Computed values

crystal	space group	method	remark	result
triclinic Fe(SO4)2	P1, no. 1	r²SCAN+U shifted to the HSE06 gap	-	theoretical onset above band gap 0.01 eV; onset of direct absorption at 10 per μm 0.53 eV; direct absorption at 589 nm 1.7 per μm; efficiency of an ideal solar cell 0.5 μm thick by direct absorption 11.8 %
orthorhombic Cs3RuO3	Cmcm, no. 63	r²SCAN+rVV10 shifted to the HSE06 gap	-	theoretical onset above band gap 0.06 eV; onset of direct absorption at 10 per μm 4.06 eV; direct absorption at 589 nm 0.00 per μm; efficiency of an ideal solar cell 0.5 μm thick by direct absorption 9.0 %
monoclinic NaLiY2Te4	P2/m, no. 10	r²SCAN shifted to the HSE06 gap with spin–orbit coupling	-	theoretical onset above band gap 1.05 eV; onset of direct absorption at 10 per μm 2.69 eV; direct absorption at 589 nm 0.00 per μm; efficiency of an ideal solar cell 0.5 μm thick by direct absorption 6.8 %
triclinic NaAg2UCl8	P-1, no. 2	r²SCAN+U shifted to the HSE06 gap	-	theoretical onset above band gap 0.01 eV; onset of direct absorption at 10 per μm 2.95 eV; efficiency of an ideal solar cell 0.5 μm thick by direct absorption 23.1 %
rhombohedral CrI3 (chromium triiodide)	R-3, no. 148	r²SCAN+U+rVV10 shifted to the HSE06 gap	-	theoretical onset above band gap 0.22 eV; onset of direct absorption at 10 per μm 2.22 eV; direct absorption at 589 nm 5.3 per μm; efficiency of an ideal solar cell 0.5 μm thick by direct absorption 19.7 %
trigonal HgPtTeO6	P-31c, no. 163	r²SCAN shifted to the HSE06 gap	-	theoretical onset above band gap 0.62 eV; onset of direct absorption at 10 per μm 3.54 eV; direct absorption at 589 nm 0.00 per μm; efficiency of an ideal solar cell 0.5 μm thick by direct absorption 4.9 %
Ge3Te2Se	C2/m	r²SCAN+rVV10 shifted to the HSE06 gap	-	theoretical onset above band gap 0.02 eV; onset of direct absorption at 10 per μm 0.86 eV; direct absorption at 589 nm 170 per μm; efficiency of an ideal solar cell 0.5 μm thick by direct absorption 13.4 %
BaAgP	P63/mmc	r²SCAN+rVV10 shifted to the HSE06 gap	-	theoretical onset above band gap 0.47 eV; onset of direct absorption at 10 per μm 2.05 eV; direct absorption at 589 nm 11 per μm; efficiency of an ideal solar cell 0.5 μm thick by direct absorption 16.0 %
chalcostibite-type copper antimony diselenide	-	r²SCAN+rVV10 shifted to the HSE06 gap	-	theoretical onset above band gap 0.12 eV; onset of direct absorption at 10 per μm 1.66 eV; direct absorption at 589 nm 30 per μm; efficiency of an ideal solar cell 0.5 μm thick by direct absorption 29.5 %
orthorhombic LiBaHoTe3	Cmcm, no. 63	r²SCAN+rVV10 shifted to the HSE06 gap	4f levels left out	theoretical onset above band gap 0.65 eV; onset of direct absorption at 10 per μm 3.05 eV; direct absorption at 589 nm 0.095 per μm; efficiency of an ideal solar cell 0.5 μm thick by direct absorption 12.8 %
LaRhO3	Pnma	r²SCAN shifted to the HSE06 gap	-	theoretical onset above band gap 0.20 eV; onset of direct absorption at 10 per μm 2.61 eV; direct absorption at 589 nm 0.00 per μm; efficiency of an ideal solar cell 0.5 μm thick by direct absorption 14.8 %
RbIrTe2	R-3m	r²SCAN+rVV10 shifted to the HSE06 gap	-	theoretical onset above band gap 0.10 eV; onset of direct absorption at 10 per μm 1.98 eV; direct absorption at 589 nm 18 per μm; efficiency of an ideal solar cell 0.5 μm thick by direct absorption 26.9 %
orthorhombic Sr3In2P4	Pnnm, no. 58	r²SCAN+rVV10 shifted to the HSE06 gap	-	theoretical onset above band gap 0.12 eV; onset of direct absorption at 10 per μm 2.64 eV; direct absorption at 589 nm 4.1 per μm; efficiency of an ideal solar cell 0.5 μm thick by direct absorption 29.2 %
LaY3Ti4O12	Pm	r²SCAN+U shifted to the HSE06 gap	-	theoretical onset above band gap 0.26 eV; onset of direct absorption at 10 per μm 2.49 eV; direct absorption at 589 nm 0.033 per μm; efficiency of an ideal solar cell 0.5 μm thick by direct absorption 14.6 %
orthorhombic TlAsO4 (thallium(III) arsenate)	Cmcm, no. 63	r²SCAN shifted to the HSE06 gap	-	theoretical onset above band gap 1.04 eV; onset of direct absorption at 10 per μm 4.04 eV; direct absorption at 589 nm 0.00 per μm; efficiency of an ideal solar cell 0.5 μm thick by direct absorption 6.1 %
monoclinic Ca5MgTe6	C2/m, no. 12	r²SCAN+rVV10 shifted to the HSE06 gap	-	theoretical onset above band gap 0.67 eV; onset of direct absorption at 10 per μm 3.55 eV; direct absorption at 589 nm 0.00 per μm; efficiency of an ideal solar cell 0.5 μm thick by direct absorption 3.0 %
tetragonal Li2WF6	P4_2/mnm, no. 136	r²SCAN+U shifted to the HSE06 gap	-	theoretical onset above band gap 3.89 eV; onset of direct absorption at 10 per μm 6.02 eV; direct absorption at 589 nm 0.00 per μm; efficiency of an ideal solar cell 0.5 μm thick by direct absorption 1.2 %
monoclinic PbGaPuO5	C2/c, no. 15	r²SCAN shifted to the HSE06 gap	-	theoretical onset above band gap 0.05 eV; onset of direct absorption at 10 per μm 3.14 eV; direct absorption at 589 nm 0.00 per μm; efficiency of an ideal solar cell 0.5 μm thick by direct absorption 12.7 %
tetragonal Pt4SeS3	P-4m2, no. 115	r²SCAN shifted to the HSE06 gap	-	theoretical onset above band gap 0.42 eV; onset of direct absorption at 10 per μm 2.43 eV; direct absorption at 589 nm 1.1 per μm; efficiency of an ideal solar cell 0.5 μm thick by direct absorption 21.1 %
Tl2PbUSe4	P2/m	r²SCAN+rVV10 shifted to the HSE06 gap	-	theoretical onset above band gap 0.58 eV; onset of direct absorption at 10 per μm 2.53 eV; direct absorption at 589 nm 2.3 per μm; efficiency of an ideal solar cell 0.5 μm thick by direct absorption 15.3 %
monoclinic C4H6N10	P2_1/c, no. 14	r²SCAN+rVV10 shifted to the HSE06 gap	-	theoretical onset above band gap 0.00 eV; onset of direct absorption at 10 per μm 2.36 eV; direct absorption at 589 nm 0.00 per μm; efficiency of an ideal solar cell 0.5 μm thick by direct absorption 16.2 %
LaUSe4	C2/m	r²SCAN+rVV10 shifted to the HSE06 gap	-	theoretical onset above band gap 0.13 eV; onset of direct absorption at 10 per μm 2.21 eV; direct absorption at 589 nm 7.0 per μm; efficiency of an ideal solar cell 0.5 μm thick by direct absorption 24.2 %
orthorhombic BaPb2Se3	Immm, no. 71	r²SCAN+rVV10 shifted to the HSE06 gap	-	theoretical onset above band gap 0.13 eV; onset of direct absorption at 10 per μm 2.18 eV; direct absorption at 589 nm 2.2 per μm; efficiency of an ideal solar cell 0.5 μm thick by direct absorption 19.7 %
rhombohedral CeOsP2	R-3m, no. 166	r²SCAN shifted to the HSE06 gap	-	theoretical onset above band gap 0.56 eV; onset of direct absorption at 10 per μm 1.06 eV; direct absorption at 589 nm 86 per μm; efficiency of an ideal solar cell 0.5 μm thick by direct absorption 8.2 %